First-principles data

Q: What does RPBE//r²SCAN+rVV10 give for the reaction Y* + 3 F* + 2 H2(g) → Y vacancy + YH2F(g) + 2 HF(g) at a top Y atom (originally bonded to 3 O and 3 F) on fluorinated bixbyite Y2O3(111) with 3.1 F/nm² (lateral cell area of 1.94 nm²) (remark: r2SCAN+rVV10 missed its lab check on which materials etch)?
A: The overall reaction energy per atom removed is 10.75 eV.

Task: estimate the HSE06 ΔSCF on r²SCAN+rVV10 geometries result for a C atom (in a molecule with no bond to the surface; bonded to 2 H and 2 C) of intact adsorbed (2,4-dimethylpentadienyl)(ethylcyclopentadienyl)ruthenium on amorphous Al2O3 bearing 7.2 OH groups per square nanometer (adsorbate coverage of 0.90 per nm²) (remark: its lab check passed, but had no case like this; one small patch, and a learned potential made the glass; the surface is metastable, as it has a lower form).
Answer: C 1s binding energy (referenced to the vacuum level of the adsorbate-free surface, calibrated to one measured line) 289.99 eV

Q: What does G0W0@ωB97X-D3(BJ)//ωB97X-D3(BJ) give for gaseous Ni(allyl) (name: (allyl)nickel) (remark: not checked against measurements)?
A: The vertical ionization energy from occupied level 13 (counted from the HOMO, degenerate levels as one) is 14.3 eV, the vertical ionization energy from occupied level 14 (counted from the HOMO, degenerate levels as one) is 15.9 eV, the vertical ionization energy from occupied level 15 (counted from the HOMO, degenerate levels as one) is 18.2 eV, the vertical ionization energy from occupied level 16 (counted from the HOMO, degenerate levels as one) is 21.2 eV and the vertical ionization energy from occupied level 17 (counted from the HOMO, degenerate levels as one) is 24.8 eV.

Q: What does DFT-r2SCAN give for bulk AlAs (F-43m) in which 3.12% of the aluminum sites are occupied by silicon (impurity density 6.8×10²⁰ cm⁻³) (neutral dopants arranged periodically, cell fixed to the undoped r2SCAN cell) (remark: the same calculation in HSE06 missed its lab check)?
A: The spin–orbit coupling (SOC) correction to the optical mass for rigid-band filling of the pure host to the same electron density is 0.0 %.

Task: estimate the DFT-r2SCAN result for interstitial Cl in a stack of amorphous Al2O3 between Ru(0001) electrodes (2.0 Å from the electrode's outer plane at interface 1, 10.5×10¹³ per cm²) (remark: one site in one model).
Answer: defect-induced gain in Bader electrons of the electrode -0.46, distance from the Cl atom to its nearest bonded neighbour, Ru 2.460 Å and Bader charge of the Cl atom -0.52 e

Task: estimate the DFT-r2SCAN result for an O atom (bonded to 3 Ga; to 1 In and 2 Ga without the defect; 2.60 Å from the defect) at an O vacancy with two H 3.5 and 4.1 Å away (charge 0; as two H on metals; the missing O was bonded to 1 In and 2 Ga; the metals nearest to the vacant site are Ga at 2.0 Å, In at 2.0 Å, Ga at 2.3 Å, In at 3.0 Å and In at 3.5 Å) in amorphous indium gallium oxide with an atomic In:Ga ratio of 1:2 (remark: not checked against measurements; a learned potential made the glass; with the core hole its sign may differ).
Answer: initial-state contribution to the O 1s binding energy shift from the average over O atoms in the defect-free film 0.08 eV and O 1s BE shift (initial state only, same atom, defective minus pristine) 0.15 eV

Task: estimate the rev-vdW-DF2 result for the dissociation of adsorbed HCOOH into adsorbed COOH and H on Cl-precovered Ru(0001) (5.9 Cl atoms per nm²) (simulation cell of 1.02 nm² in the surface plane).
Answer: C–H distance in the transition state, breaking bond 1.19 Å, abs(ν_imag) at the TS, rigid slab 93 1/cm, net Bader charge on the adsorbate in the activated complex -0.08 e and ZPE difference between transition state and initial state -0.06 eV

Q: What does r²SCAN on r²SCAN+rVV10 geometries give for reacted EtCOOH (split into C3H5O2 (on Zr) and H (on O)) on pristine monoclinic ZrO2(-111) (adsorbate coverage of 0.75 per nm²) (remark: other products may be lower)?
A: The adsorption-induced vacuum level shift ΔE_vac (relative to the surface without adsorbate) is -0.46 eV.

Task: estimate the DFT-HSE06 result for interstitial C (C_{i}) in ordered Ga0.75Al0.25P (P-43m, no. 215) (chemically ordered alloy) (remark: a lower state may be missing; this method missed its lab check on levels).
Answer: ZPL energy for hole capture by the -1 charge state 1.42 eV, Franck–Condon shift for hole capture at charge -1 0.35 eV, average phonon energy for hole capture in charge state -1 54 meV, lower limit on the Huang–Rhys factor for hole capture by a center of charge -1 6.6, classical activation energy for non-radiative capture of a hole by the defect with charge -1 0.80 eV and Eem (radiative h⁺ capture, initial charge -1) 1.06 eV

Task: estimate the DFT (LDA) result for CuLaP2Se6 (monolayer, CuInP2S6-type) (relaxed from polar initial geometry, dipole pointing upward) (remark: not checked against measurements; another form is lower than the polar one).
Answer: E_VBM − E_vac (top side) -5.863 eV and energy of the conduction band bottom with the top-side vacuum level set to zero -4.386 eV

Q: What does PBEsol ΔSCF on r²SCAN+rVV10 geometries give for a Cl atom (in Cl2Ga; bonded to Ga, and to Ir of the surface) of reacted GaCl3 (split into Cl2Ga (on Ir) and Cl (on Ir)) on (2×2) phase of fcc-site O on Ir(111) at 1/4 ML coverage (adsorbate coverage of 0.98 per nm²) (remark: its lab check passed, but had no case like this; other products may be lower)?
A: The BE(Cl 2p3/2) relative to the Fermi edge with single-line experimental calibration is 198.17 eV.

Q: What does ωB97M-V//ωB97X-D3(BJ) give for the gas-phase oxidative addition Pt(acac)2 + CH4 → PtH(acac)2(CH3) (acac: acetylacetonate) (remark: this method missed its lab check on activation energies)?
A: The H(TS) − ΣH(isolated starting reactants) at 298 K for step 1 of 2 on the singlet path is 156.3 kJ mol⁻¹.

Q: What does r²SCAN+rVV10//rev-vdW-DF2 give for ligand dissociation AlH2(acac)* → acac* + AlH2* on the (111) facet of Pt (acac: acetylacetonate) (remark: the same calculation in rev-vdW-DF2 missed its lab check; the path may rise further; only an estimate, as no saddle converged; further bonds break past the saddle)?
A: The activation energy (Ea) relative to the adsorbed reactant state is 0.08 eV and the apparent activation barrier, referenced to the gas-phase reactant is -0.54 eV.

Q: What does DFT-HSE06 give for substitutional Ga on the Ge site (GaGe) in rutile GeO2 (P4_2/mnm, no. 136) (charge 0, spin 1/2, about Cs symmetry, nucleus: O with 3 Ge at 1.86 to 1.92 Å, 2.66 Å from the atom with the most spin, mean of 2 alike)?
A: The ¹⁷O principal hyperfine coupling constant (smallest in magnitude) is 2.25 MHz, the ¹⁷O HFC principal value Aii (second largest in magnitude) is 2.58 MHz, the ¹⁷O principal hyperfine coupling constant (largest in magnitude) is -9.45 MHz and the core contribution to the ¹⁷O Fermi contact term is 2.92 MHz.

Q: What does LDA on r²SCAN+rVV10 geometries give for an m-HfO2 (001) slab in vacuum (P21/c, 6 cation layers) (2 × 1 lateral supercell, no passivation, Al_Hf ×1 and F_O ×1 per 53 Å² cell, dopants in the outermost cation plane) (remark: not checked against measurements; includes a lasting rearrangement of the host)?
A: The solution energy per aluminium atom from corundum and HF, releasing monoclinic HfO2 and H2O is -1.723 eV per Al and the change in vacuum-level offset upon doping (face nearer the dopants minus far face) is 0.54 eV.

Q: What does rev-vdW-DF2 give for a 6-atom molybdenum nucleus on the clean monoclinic WO3(001) surface (lowest-energy structure found, unreacted with the surface) (remark: the same calculation in r2SCAN+rVV10 missed its lab check; an atom lies within the surface; includes the cost of raising sunken adatoms to the surface; rests on an intact structure that is metastable against reacting with the surface)?
A: The Eb/n relative to isolated adatoms (positive = attractive) is -0.14 eV and the dissociation energy for loss of one atom as an isolated adatom is -0.12 eV.

Task: estimate the HSE06-D3(BJ)//r²SCAN+rVV10 with a CCSD(T) cluster correction result for the reaction O-H* + B(OMe)3 → O-B(OMe)2* + MeOH (first ligand exchange) on (101) surface of α-cristobalite SiO2 with 4.9 Q³ silanols per nm² (periodic cell with a 1.63 nm² cross section) (remark: r2SCAN+rVV10 missed its lab check on barriers).
Answer: activation energy Ea measured from the adsorbed state 1.28 eV, TS energy relative to isolated reactants 0.34 eV, E(TS) − E(adsorbed products) 1.10 eV and overall ΔE‡ including the desorption step (greatest rise from any state to any that follows it) 1.28 eV

Task: estimate the r²SCAN on r²SCAN+rVV10 geometries result for reacted InMe3 (split into C2H6In (on O) and CH3 (on Ge)) on OH- and H-passivated Ge(100)-2×1 (one of each per dimer, OH lining one side of the row and H the other) (adsorbate coverage of 0.78 per nm²) (remark: other products may be lower).
Answer: adsorption-induced vacuum level shift ΔE_vac (relative to the surface without adsorbate) -0.58 eV

Q: What does r²SCAN-D4//ωB97X-D3(BJ) give for the gas-phase dissociative ionization e⁻ + Fe(CO)3(py) → Fe(CO)2(py)⁺ + CO + 2 e⁻ (py: pyridine) (remark: not checked against measurements)?
A: The thermochemical threshold at 0 K is 8.13 eV.

Task: estimate the r²SCAN+rVV10 result for the band of the antisymmetric deformation of GeH3 bonded to Ge (2 modes per cell) at the reacting site after the step GeH4(g) + Cl* → GeH3* + HCl(g) (at a surface Ge atom next to Si) on Cl:Si(001)-2×1 (lateral cell size 2.4 nm²) (remark: not checked against measurements; the product may have lower forms).
Answer: surface-normal component of the infrared intensity per cell 0.3 km/mol

Task: estimate the ωB97M-V/C-PCM//B3LYP-D4 result for the reaction of H3O⁺(aq) with the SiGe model cluster SiH3-GeH3 that hydrolyzes the Si–Ge bond (1 M etchant, +3 explicit H2O, direct reaction, no adduct formed) (remark: this method missed its lab check; probably too high, as the hydronium must stay beside the bond; ωB97M-V's barriers for Ge and SiGe are far above those from measured etch rates).
Answer: ΔG‡ at 25 °C (maximum rise in G from the reactants or any prior minimum) 173.0 kJ mol⁻¹ and log10 of the per-bond transition state theory rate in s⁻¹ at 25 °C in 1 M etchant -17.5

Task: estimate the r²SCAN+rVV10 result for a neutral As atom on C's site in H/diamond(001)-(2×1) (1.01 nm² slab cell) (remark: this method missed its lab check; a carrier lies partly on the slab's underside; includes a rearrangement of the surface; its electronic state is in doubt; may include the trapping of the dopant's carrier).
Answer: energy change on moving the atom from the ninth layer to the top layer -5.70 eV, ΔE(9→2), negative when favorable -4.41 eV and 9th-layer-to-top-layer segregation energy with that site's H lost as gas-phase ½ H2, negative meaning favourable -7.83 eV

Q: What does optB88-vdW//rev-vdW-DF2 give for the reaction Co(tmeda)Cl2(g) + 3 Al(C2H5)3(g) → CoAl(s) + 2 AlCl(g) + 11 C2H4(g) + 2 HCN(g) + 15/2 H2(g) (tmeda: tetramethylethylenediamine) (remark: this method missed its lab check, putting depositions too far uphill)?
A: The electronic energy change of the reaction, ΔE is 13.42 eV, the Gibbs free energy of reaction at 200 °C and 1 bar partial pressure of each gas is -1.05 eV, the Gibbs free energy of reaction at 300 °C and 1 bar partial pressure of each gas is -3.56 eV and the Gibbs free energy of reaction at 400 °C and 1 bar partial pressure of each gas is -6.07 eV.

Task: estimate the harmonic transition-state theory on RPBE//rev-vdW-DF2 result for the reaction Ni(CH2CHCH2)(Cp)* → Ni(Cp)* + CH2CHCH2* on Ni/Si-terminated NiSi(111) precovered with 5.2 Cl per nm² (simulation cell of 1.16 nm² in the surface plane) (remark: the layer rearranges into a higher form than its reference, and a lower one may exist; the search may have missed a lower arrangement of the layer; may be too fast, as any rise to the separated fragments isn't counted; the reactant is unbound in this method, so this means little).
Answer: log10 of the forward rate constant in s⁻¹ at 200 °C -9.7, log10 of the forward rate constant in s⁻¹ at 300 °C -6.0 and log10 of the forward rate constant in s⁻¹ at 400 °C -3.4